Q: What does DFT-r2SCAN give for tetragonal Cs₂Sn₂IBr₄Cl (P4/mmm) (m/n superlattice, m = 1, n = 1)?
A: The calculated energy band gap is 0.73 eV.

Task: estimate the PBEsol+D3(BJ) result for a sheet of LaLuGeI2 (two layers, turned 180°, I over Lu) (remark: doubtful).
Answer: conduction band minimum below the vacuum level 4.37 eV

Task: estimate the r²SCAN+D3(BJ) result for an ultrathin sheet of PbI₂ (plumbous iodide).
Answer: conduction band minimum below the vacuum level 3.60 eV

Q: What does DFT (LDA) give for an ultrathin sheet of BiSbSe₃ (bilayer, one layer rotated by 180°, Se directly above Se)?
A: The calculated energy band gap is 0.43 eV.

Q: What does PBEsol+D3(BJ) give for an ultrathin sheet of SnSb₂Se₂Te₂?
A: The calculated lowest direct band-gap energy E_dir is 0.503 eV.

Task: estimate the rVV10 result for monoclinic TaMoS₄ (Cm).
Answer: electronic DOS in a window of about ±0.4 eV centered on the Fermi energy 0.507 states/eV per atom

Q: What does DFT-PBE give for hexagonal CrFeC₂ (P6̄m2)?
A: The formation enthalpy is 0.25 eV per atom.

Task: estimate the SevenNet-l3i5 (machine-learned potential) result for rhombohedral In₂AlGaO₆ (R3) (m/n superlattice, m = 1, n = 1).
Answer: polycrystalline shear modulus in the Voigt-Reuss-Hill approximation 77.75 GPa, polycrystalline Young's modulus (Hill) 201.1 GPa, highest Γ-point phonon frequency of the simulation cell 635.7 cm⁻¹, isotropic Poisson ratio (VRH) 0.293, longitudinal acoustic velocity (polycrystalline average) 6.465 km s⁻¹ and polycrystalline shear wave velocity 3.497 km s⁻¹